tetragonal MoCs2OCl5 [I4mm] by DFT-PBEsol (remark: without LO-TO splitting) → highest zone-center phonon frequency 953 cm⁻¹